Calculated properties

W$_{2}$Mo$_{2}$Se$_{3}$Te$_{5}$ in P3m1, trigonal was studied in DFT (r2SCAN), where its calculated smallest direct gap equals 0.709 eV.
Within SevenNet-l3i5 (machine-learned potential), Pb$_{2}$NbZrO$_{6}$ in P4/mmm, tetragonal (remark: without LO-TO splitting) is found to have a highest zone-center phonon of 694 cm⁻¹.
Within BLYP+SOC, PbSiCSn in P3m1, trigonal (remark: doubtful: it includes the strain energy of another functional's geometry) is found to have a formation energy of 0.41 eV per atom.
A 2D sheet of InSb$_{3}$Se$_{6}$ was studied in DFT (r2SCAN), where its calculated band gap equals 0.79 eV.